amorphous multicomponent oxide with In, Ga and Zn cations in a mole ratio of 1:1:2, O atom (bonded to 2 Ga and 1 Zn; to 2 Ga without the defect; 3.68 Å from the defect) at interstitial H (charge +1; as a hydroxyl; nearest metals Ga at 2.5 Å, In at 2.7 Å, Zn at 2.7 Å, Zn at 2.7 Å and Zn at 2.9 Å) by r2SCAN meta-GGA (remark: not checked against measurements; a learned potential made the glass; without the cell's charged background, about 0.2 eV higher per unit of positive charge; with the core hole its sign may differ) → initial-state contribution to the O 1s binding energy shift from the average over O atoms in the defect-free film -0.29 eV, change in the atom's initial-state O 1s binding energy on introducing the defect 0.15 eV